Calculated properties

At the LAK level, trigonal CsNa$_{3}$P$_{2}$Rb$_{2}$ [P3m1] shows a magnetic moment per atom of 0.00 μB per atom.
According to r2SCAN+U+rVV10, AgFeOBr2 [Pca21] has a formation enthalpy of -0.84 eV/atom.
According to r2SCAN, cubic Cl$_{6}$RbSc$_{2}$ [Fd$\bar{3}$m] has a V/N of 32.2 Å^3/atom.
According to r2SCAN, cubic IrK$_{2}$LaO$_{6}$ [Fm$\bar{3}$m] has a mass per unit volume of 5.44 g/cm3, a formation energy with respect to competing phases of 23 meV/atom, a cohesive energy per atom of 4.81 eV/atom and a total DOS at the Fermi energy of 0.51 per eV per atom.
At the HSEsol level, tetragonal AgCl$_{3}$Cs [I4/mmm] shows a formation enthalpy of -1.18 eV/atom.
According to r2SCAN, tetragonal LaRh$_{2}$Si$_{2}$ [I4/mmm] has a bulk modulus of 130 GPa.
At the r2SCAN+U level, orthorhombic Ca$_{2}$Fe$_{2}$O$_{5}$ [Pbam] shows a mass per unit volume of 4.21 g/cm3 and a formation energy with respect to competing phases of 39 meV/atom. In experiments on Ca2Fe2O5 (Pnma), the density is 4.026 g/cm³ (X-ray density, X-ray diffraction).
At the r2SCAN+U level, Rb2NaCeF6 (rubidium sodium cerium fluoride) [Fm-3m, #225] (remark: the magnetic order is undecided) shows a highest magnetic moment on any atom of 0.93 μB, a magnetic polarization J of 0.06 T and an energy change from FM to the most stable non-FM ordering of 0.0 meV per magnetic atom.
According to r2SCAN+rVV10, K2Bi3 [Fmmm] has a mass per unit volume of 6.01 g/cm3, a formation energy with respect to competing phases of 31 meV/atom, a cohesive energy per atom of 2.27 eV/atom and a total DOS at the Fermi energy of 0.15 per eV per atom.
At the r2SCAN+rVV10 level, CaCdSi [Pnma] shows a formation enthalpy of -0.44 eV/atom.
According to r2SCAN, cubic F$_{6}$InNaTl$_{2}$ [Fm$\bar{3}$m] has a mass per unit volume of 6.78 g/cm3 and a cohesive energy per atom of 3.84 eV/atom.
At the HSE06 level, 1T-PtSe$_{2}$ [P$\bar{3}$m1] shows a calculated VBM–CBM gap of 0.00 eV. In the lab, PtSe2 (1T, P-3m1) shows a band gap of 0.62 eV (film, bilayer, scanning tunneling spectroscopy).
At the r2SCAN level, trigonal Be$_{3}$CaEuO$_{5}$ [P3] (remark: the magnetic order is undecided) shows a highest magnetic moment on any atom of 6.57 μB, a magnetic polarization J of 0.69 T and an energy change from FM to the most stable non-FM ordering of 0.0 meV per magnetic atom.
At the r2SCAN level, Al2GeO4(OH)2 [C2/c] shows a formation enthalpy of -2.31 eV/atom.
According to PBE, ZnBe2Cl6 [P-4n2] has a formation enthalpy of -1.37 eV/atom.
According to r2SCAN+D4, trigonal Bi$_{2}$Ge$_{2}$Se$_{2}$Te$_{3}$ [P$\bar{3}$m1] has a mass per unit volume of 7.02 g/cm3 and a formation energy with respect to competing phases of 56 meV/atom.
At the r2SCAN level, cubic H$_{6}$MgNaPt [F$\bar{4}$3m] shows a H s partial density of states at the Fermi level of 0.101 per eV per atom of any kind.
At the r2SCAN level, Rh2TiSn [Fm-3m] shows a mass per unit volume of 9.85 g/cm3, a cohesive energy per atom of 5.41 eV/atom and a total DOS at the Fermi energy of 0.99 per eV per atom.
At the HSE06 level, orthorhombic AgAsK$_{2}$ [Cmcm] shows a calculated VBM–CBM gap of 1.81 eV.
At the r2SCAN+U level, triclinic Co$_{2}$Li$_{3}$O$_{11}$P$_{3}$ [P1] shows a mass per unit volume of 3.02 g/cm3 and a formation energy with respect to competing phases of 29 meV/atom.
At the r2SCAN+U level, monoclinic F$_{4}$MoNbO$_{2}$ [C2/m] shows a magnetic moment per atom of 0.00 μB per atom.
At the r2SCAN level, cubic Ba$_{2}$CeO$_{6}$Pt [Fm$\bar{3}$m] shows a magnetic moment per atom of 0.00 μB per atom.
At the r2SCAN+D3 level, Ta3SBr7 [Cm] shows a formation enthalpy of -1.09 eV/atom.
According to r2SCAN+rVV10, orthorhombic AgCs$_{2}$NbSe$_{4}$ [Fddd] has a lower of the donor d fraction at the top of the valence band and the acceptor d fraction at the bottom of the conduction band of 11 %.